Computed values

| formula | space group | system | method | average nearest-neighbor outward relaxation at the defect site [Å] | maximum atomic displacement in the host lattice [Å] |
|---|---|---|---|---|---|
| SrCa2Pd2 | P4/mbm | neutral Pd vacancy, 30-atom cell | r2SCAN meta-GGA | 0.073 | 0.178 |